| Compound | Space group | System | Theory | Result |
|---|---|---|---|---|
| BeTl2GeTe4(001) surface | No. 121 | t_film = 9.8 Å | hybrid DFT (HSE06) | nearest-neighbor distance averaged over all atoms 2.759 Å; slab thickness d between the centres of the outermost atoms 10.22 Å; minimum atomic pair distance r_min 2.407 Å |
| HfS2Cl2 | No. 12 | sheet, N = 2 layers | HSE06+D3 | nearest-neighbor distance averaged over all atoms 2.336 Å; z_max − z_min of the atomic positions 10.34 Å; average interlayer distance d 6.402 Å |
| GdRu2B2(010) surface | No. 70 | t_film = 6.7 Å | DFT (PBEsol) | nearest-neighbor distance averaged over all atoms 2.154 Å; slab thickness d between the centres of the outermost atoms 5.145 Å; minimum atomic pair distance r_min 1.992 Å |
| Mg5In2Ga(100) surface | No. 139 | t_film = 11.1 Å | DFT (r2SCAN) | nearest-neighbor distance averaged over all atoms 2.991 Å; slab thickness d between the centres of the outermost atoms 9.374 Å; minimum atomic pair distance r_min 2.793 Å |
| Mn4FePtNi4(110) surface | No. 99 | t_film = 4.1 Å | DFT (PBEsol) | nearest-neighbor distance averaged over all atoms 2.402 Å; slab thickness d between the centres of the outermost atoms 2.454 Å; minimum atomic pair distance r_min 2.370 Å |
| VMoRu(101) surface | No. 129 | t_film = 11.5 Å | DFT (r2SCAN) | nearest-neighbor distance averaged over all atoms 2.492 Å; slab thickness d between the centres of the outermost atoms 10.46 Å; minimum atomic pair distance r_min 2.284 Å |
| Fe3Co2(001) surface | No. 139 | t_film = 14.1 Å | DFT (PBEsol) | nearest-neighbor distance averaged over all atoms 2.403 Å; slab thickness d between the centres of the outermost atoms 12.54 Å; minimum atomic pair distance r_min 2.386 Å |
| ThCr2Si2-type ErFe2Ge2(100) surface | - | t_film = 3.9 Å | DFT (PBEsol) | nearest-neighbor distance averaged over all atoms 2.453 Å; slab thickness d between the centres of the outermost atoms 2.764 Å; minimum atomic pair distance r_min 2.376 Å |